Compound  Space group  Case  expt.  Functional  Remark  Result
K$_3$RbAu$_2$P$_2$  Pm, #6  -  -  DFT-PBEsol  -  G$_{Hill}$ 10.50 GPa; Hill Young's modulus E$_H$ 27.50 GPa; maximum zone-centre vibrational frequency of the computational cell 318.2 1/cm; ν$_H$ 0.309; v$_L$ (polycrystal) 2.792 km/s; transverse wave speed c$_T$ in a polycrystalline solid 1.468 km/s
CuAgHgGeS$_4$  I-4, #82  -  -  DFT-HSE06  -  m$_h$* (harmonic average over directions) 0.363 m_e; formation energy referenced to the I-42m phases of Cu$_2$HgGeS$_4$ and Ag$_2$HgGeS$_4$ 3.981 meV/atom
Co$_2$RhAl$_3$  Cmmm, #65  -  -  DFT-PBEsol  -  calculated bandgap 0.0 eV
K2TeO3  Cc  -  -  DFT (LDA)  -  CBM effective mass 1.46 m_e
TiS  P-6m2, #187  -  -  optB88-vdW  -  near-Fermi-level density of states (DOS, window half-width ≈ 0.2 eV) 0.220 states/eV per atom; average electron speed at the Fermi level 2.132 10⁵ m/s
ZnAl2SnO6  R3  -  -  rigid-ion Morse (force field)  -  C$_{44}$ 81.38 GPa; ν$_H$ 0.295; v$_L$ (polycrystal) 7.645 km/s; transverse wave speed c$_T$ in a polycrystalline solid 4.119 km/s; Θ$_D$ (elastic) 642.5 K
NiCuAl  Amm2, #38  -  -  DFT-PBEsol  -  ΔE$_f$ -0.2 eV atom⁻¹
HfSiC2  P3m1  -1% uniaxial strain along [0001]  -  MN12-SX  -  calculated minimum direct band gap 2.309 eV
Pt3Ni2  C2/m  -  -  HISS  doubtful  mean atomic volume 14 Å³ per atom
Ti$_2$TaWN$_2$  P4mm, #99  -  -  LDA (VWN)  -  near-Fermi-level density of states (DOS, window half-width ≈ 0.2 eV) 0.898 states/eV per atom
Ca2Au4ZnGaIn2  C222  -  -  SOGGA  -  near-Fermi-level density of states (DOS, window half-width ≈ 0.2 eV) 0.458 states/eV per atom
La2YLuO6  P-6m2  -  -  DFT-r2SCAN  -  mass density 5.208 g cm⁻³; mean nearest-neighbour distance 2.312 angstrom; lattice parameter a 6.129 angstrom; lattice parameter c 6.250 angstrom; avg. distance from Y to its 6 NNs 2.300 angstrom; avg. distance from Lu to its 6 NNs 2.278 angstrom
Lu$_2$O$_3$  Pnma, #62  -  Lu2O3 (Ia-3): formation enthalpy -1878.2 kJ/mol (298.15 K)  DFT-PBEsol  -  ΔE$_f$ -3.5 eV atom⁻¹
Sn$_2$ZrS$_3$Te$_3$  P3m1, #156  -  -  r2SCAN+rVV10  -  lowest optical-branch frequency at the BZ center (negative for an imaginary mode) 16.44 1/cm
InCuSb  F-43m, #216  -  -  DFT (LDA)  -  bulk modulus K 79 GPa
CsScS2  P-3m1  -  -  DFT-PBEsol  without LO-TO splitting  maximum zone-center phonon frequency (no LO-TO splitting) 319 1/cm
SrAu2GeSn  Imm2  -  -  DFT-PBEsol  -  ΔE$_f$ -0.5 eV atom⁻¹
SrZn$_2$MgGa  I4mm, #107  -  -  DFT-PBEsol  -  calculated bandgap 0.0 eV
BaCu$_2$Al  R-3m, #166  -  -  vdW-DF3-opt2  -  ΔE$_f$ -0.2 eV atom⁻¹
tetragonal BrIK<sub>4</sub>O  #107  -  -  r2SCAN+D3(BJ)-ATM  without LO-TO splitting  maximum zone-center phonon frequency (no LO-TO splitting) 291 1/cm
Ag$_2$NiSn  P4/mmm, #123  on the lattice of Cu2NiSn  -  DFT-r2SCAN  -  direction-averaged ρλ 7.886 10⁻¹⁶ Ω m²; in-plane ρ$_0$ × λ (⊥ c) 7.542 10⁻¹⁶ Ω m²; ρλ along the c-axis 8.678 10⁻¹⁶ Ω m²
Zn2Cd2SeS3  P1  -  -  BLYP  -  CBM effective mass 0.10 m_e
Cu$_2$GeTe$_3$  Imm2, #44  -1% biaxial strain in the (010) plane  -  r2SCAN-L  -  calculated bandgap 0.0 eV
Cd$_2$PtO$_4$  Pbam, #55  on the lattice of Ca2PtO4  -  DFT-HSE06  -  calculated bandgap 1.8 eV
Mn$_3$Si$_2$Al  Cmmm, #65  on the lattice of Mn3Ga2Al  -  DFT (LDA)  -  magnetic moment per atom 1.1 μB per atom
Mg$_4$GeS$_5$  I4, #79  -  -  DFT-PBEsol  -  C$_{13}$ 34.32 GPa; C$_{33}$ 153.6 GPa; C$_{44}$ 44.55 GPa; ν$_H$ 0.227; v$_L$ (polycrystal) 6.824 km/s; transverse wave speed c$_T$ in a polycrystalline solid 4.054 km/s
Cu$_2$CdSiS$_2$Se$_2$  Fmm2, #42  -  -  evGW0@r2SCAN  -  calculated bandgap 1.4 eV
AuCu5Ga2  I4/mmm  -  -  r2SCAN+SOC  -  near-Fermi-level density of states (DOS, window half-width ≈ 0.2 eV) 0.290 states/eV per atom
In$_6$PAs$_5$  P3m1, #156  -  -  DFT-PBEsol  -  G$_{Hill}$ 26.06 GPa; Hill Young's modulus E$_H$ 67.83 GPa; C$_{11}$ 94.31 GPa; C$_{12}$ 43.05 GPa; C$_{13}$ 31.44 GPa; C$_{33}$ 111.3 GPa
Ga$_3$AlAsSb$_3$  P3m1, #156  -  -  PET-OMAD-S (machine-learned potential)  -  mean atomic volume 27 Å³ per atom
LuLaN$_2$  R-3m, #166  -  -  r2SCAN+rVV10  -  calculated minimum direct band gap 0.517 eV
YAu2Ge2  I4/mmm  at 6 GPa  -  DFT-HSE06  -  calculated bandgap 0.0 eV